DFT results

With r²SCAN, we obtain for Ta5VAg2 (P-4m2) a mean density of states in a window of roughly ±0.2 eV centred on EF of 0.959 states/eV per atom, a spin polarization near EF of 28.24 % and a maximum atom-resolved spin moment of 1.537 μB.

With HSE12s, we obtain for Ti2WC2 (P4/mbm) a mean density of states in a window of roughly ±0.2 eV centred on EF of 0.189 states/eV per atom.

Calculations on Pd2Sn3 (P63/mmc) (-4.5% biaxial strain in the (10-10) plane, other dimensions held) with GGA-PBEsol yield a mean density of states in a window of roughly ±0.2 eV centred on EF of 0.279 states/eV per atom, a strain energy of 69.95 meV atom⁻¹ and a ⟨σ∥⟩ (tension positive) of -13.09 GPa.

Calculations on Lu6In2O (Fm-3m) (+2% biaxial strain in the (001) plane, other dimensions held) with r²SCAN yield a mean density of states in a window of roughly ±0.2 eV centred on EF of 0.909 states/eV per atom, a strain energy of 7.705 meV atom⁻¹ and a ⟨σ∥⟩ (tension positive) of 3.065 GPa.

With PBEsol+SOC, we obtain for La2FeTe (R-3m) (on the lattice of La2GaTe) a mean density of states in a window of roughly ±0.2 eV centred on EF of 1.670 states/eV per atom, a maximum atom-resolved spin moment of 2.166 μB and a magnitude of the largest atomic orbital magnetic moment of 0.119 μB.

Calculations on HfFe2Al (Fm-3m) with rVV10 yield a mean density of states in a window of roughly ±0.2 eV centred on EF of 1.084 states/eV per atom, a Fermi-surface average of vF of 1.962 10⁵ m/s, a spin polarization near EF of -73.93 % and a maximum atom-resolved spin moment of 0.520 μB.

Calculations on NiAg5In4 (C2/m) (-1.2% biaxial strain in the (001) plane) with HSEsol yield a mean density of states in a window of roughly ±0.2 eV centred on EF of 0.334 states/eV per atom, a strain energy of 2.011 meV atom⁻¹ and a ⟨σ∥⟩ (tension positive) of -1.427 GPa.

Calculations on Ni2Co3Ga (Cmmm) with GGA-PBEsol yield a mean density of states in a window of roughly ±0.2 eV centred on EF of 1.329 states/eV per atom, a spin polarization near EF of -67.12 % and a maximum atom-resolved spin moment of 1.522 μB.

With r²SCAN, we obtain for SrHg2Ga2 (P4/nmm) a mean density of states in a window of roughly ±0.2 eV centred on EF of 0.344 states/eV per atom.

With LDA+U+SOC, we obtain for La2Ir3PdSi4 (P-4m2) a mean density of states in a window of roughly ±0.2 eV centred on EF of 0.617 states/eV per atom.

Calculations on V3Mo4 (I4/mmm) (+1.5% biaxial strain in the (110) plane) with LDA yield a mean density of states in a window of roughly ±0.2 eV centred on EF of 0.640 states/eV per atom.

With AM05, we obtain for Hf2NiSi2 (C2/m) (+1.2% biaxial strain in the (001) plane) a mean density of states in a window of roughly ±0.2 eV centred on EF of 0.522 states/eV per atom.

With LDA, we obtain for Nb2CoAl4 (Cm) a mean density of states in a window of roughly ±0.2 eV centred on EF of 0.620 states/eV per atom, a spin polarization near EF of -5.72 % and a maximum atom-resolved spin moment of 0.334 μB.

With SOGGA11, we obtain for MoNb2Si3Ge3 (C2) a mean density of states in a window of roughly ±0.2 eV centred on EF of 0.327 states/eV per atom.

With HSE, we obtain for Y2Fe2In (Cmmm) (+1.6% biaxial strain in the (010) plane, other dimensions held) a mean density of states in a window of roughly ±0.2 eV centred on EF of 0.527 states/eV per atom, a strain energy of 6.727 meV atom⁻¹ and a ⟨σ∥⟩ (tension positive) of 3.113 GPa.

Calculations on Y2BiO2 (I4/mmm) with HSE yield a mean density of states in a window of roughly ±0.2 eV centred on EF of 0.100 states/eV per atom, a G_Hill of 34.10 GPa, a Young's modulus (Voigt–Reuss–Hill average) of 88.85 GPa, a C11 of 137.1 GPa, a C12 of 80.89 GPa and a C13 of 34.03 GPa.

Calculations on ScZrP2 (R-3m) (+2.4% uniaxial strain along [0001]) with LAK yield a mean density of states in a window of roughly ±0.2 eV centred on EF of 0.369 states/eV per atom and a Fermi-surface average of vF of 6.491 10⁵ m/s.

With TPSS, we obtain for Hf2NbGe2 (P4/mbm) a mean density of states in a window of roughly ±0.2 eV centred on EF of 0.427 states/eV per atom.

With LDA, we obtain for Hf2SSe3 (Fmm2) a mean density of states in a window of roughly ±0.2 eV centred on EF of 0.489 states/eV per atom.

With GGA-PBEsol, we obtain for MgNi5Sn (P4/mmm) a mean density of states in a window of roughly ±0.2 eV centred on EF of 1.224 states/eV per atom, a G_Hill of 43.82 GPa, a Young's modulus (Voigt–Reuss–Hill average) of 119.5 GPa, a C11 of 162.3 GPa, a C12 of 146.1 GPa and a C13 of 121.4 GPa.

Calculations on Fe5Al3 (Cmmm) (+1.5% uniaxial strain along [001]) with GGA-PBEsol yield a mean density of states in a window of roughly ±0.2 eV centred on EF of 0.983 states/eV per atom, a spin polarization near EF of -30.16 %, a maximum atom-resolved spin moment of 2.023 μB, a strain energy of 2.413 meV atom⁻¹ and a σ (uniaxial, tension positive) of 4.599 GPa.

Calculations on Ta2Zn3Al3 (Pmmm) (on the lattice of Hf2Zn3Al3) with GGA-PBEsol yield a mean density of states in a window of roughly ±0.2 eV centred on EF of 0.366 states/eV per atom.

Calculations on HfNbZn6 (P4/mmm) with r²SCAN yield a mean density of states in a window of roughly ±0.2 eV centred on EF of 0.460 states/eV per atom.

With GGA-PBEsol, we obtain for TiTaNbMo6 (P312) (-0.75% biaxial strain in the (0001) plane) a mean density of states in a window of roughly ±0.2 eV centred on EF of 0.675 states/eV per atom, a strain energy of 1.486 meV atom⁻¹ and a ⟨σ∥⟩ (tension positive) of -1.859 GPa.

With r²SCAN, we obtain for ZrRh4Ga3 (R-3m) (+2% biaxial strain in the (0001) plane, other dimensions held) a mean density of states in a window of roughly ±0.2 eV centred on EF of 0.580 states/eV per atom and a ⟨σ∥⟩ (tension positive) of 8.051 GPa.

Calculations on NiPt6In (P4/mmm) with MGGAC yield a mean density of states in a window of roughly ±0.2 eV centred on EF of 1.164 states/eV per atom.

Calculations on PtFe4Ni3 (C2) (+4.5% uniaxial strain along [100], other dimensions held) with r²SCAN yield a mean density of states in a window of roughly ±0.2 eV centred on EF of 0.764 states/eV per atom, a spin polarization near EF of -65.00 % and a maximum atom-resolved spin moment of 3.066 μB.

Calculations on Pu2SOCl2 (P-4m2) with GGA-PBEsol (remark: doubtful) yield a mean density of states in a window of roughly ±0.2 eV centred on EF of 1.646 states/eV per atom and a spin polarization near EF of 100 %.

With GGA-PBEsol, we obtain for GeBi2Se2Te2 (R-3m) a mean density of states in a window of roughly ±0.2 eV centred on EF of 0.413 states/eV per atom.

With TPSS, we obtain for Ti2Mo2Ru (I4/mmm) (+2.4% uniaxial strain along [100]) a mean density of states in a window of roughly ±0.2 eV centred on EF of 0.509 states/eV per atom, a strain energy of 8.719 meV atom⁻¹ and a σ (uniaxial, tension positive) of 8.188 GPa.

Calculations on PdInSb4 (P4/mmm) with HSEsol yield a mean density of states in a window of roughly ±0.2 eV centred on EF of 0.386 states/eV per atom.

With r²SCAN, we obtain for AgCo4 (I4/m) (+3% biaxial strain in the (001) plane, other dimensions held) a mean density of states in a window of roughly ±0.2 eV centred on EF of 0.818 states/eV per atom, a spin polarization near EF of -69.44 % and a maximum atom-resolved spin moment of 1.942 μB.